Computed values

With r2SCAN+rVV10, we obtain for amorphous As38Ge22Te40 (remark: a learned potential made the glass) an electronic dielectric constant ε_el of 15.1 and a total static dielectric constant of 22.5.

With r2SCAN with HSE06's shift, we obtain for GeSe glass (atomic ratio Ge:Se = 33:67) (remark: a learned potential made the glass) a refractive index at a wavelength of 1550 nm of 2.484.

With r2SCAN with HSE06's shift, we obtain for Si25.7Sr11.2Al6O28N29.1 glass (remark: a learned potential made the glass) a calculated optical band gap (Tauc) of 4.651 eV and a refractive index at a wavelength of 633 nm of 1.827.

Calculations on Ti20.3Al6.2Zr6.2Si1.7O65.6 glass with r2SCAN+rVV10 (remark: a learned potential made the glass) yield a phonon heat capacity C_v(500 K) in the harmonic approximation of 0.772 J/(g K) and a phonon heat capacity C_v(600 K) in the harmonic approximation of 0.804 J/(g K).